Calculated properties

a 5-atom W cluster on monolayer WSe2, lowest heaped or upright form / r²SCAN+rVV10 / r_min(W-W) within the cluster 2.33 angstrom / shortest bond length to surface Se 2.54 angstrom / net Bader charge of the cluster 1.02 e / net Hirshfeld spin moment of the cluster 1.4 μB / energy to detach the cluster from the support with its shape held frozen (positive if bound) 3.54 eV
W_5 cluster adsorbed on Cu(111), lowest in energy among the heaped or upright isomers / r²SCAN+rVV10 / r_min(W-W) within the cluster 2.45 angstrom / shortest bond length to surface Cu 2.46 angstrom / net Bader charge of the cluster 1.02 e / net Hirshfeld spin moment of the cluster 0.8 μB / energy to detach the cluster from the support with its shape held frozen (positive if bound) 10.13 eV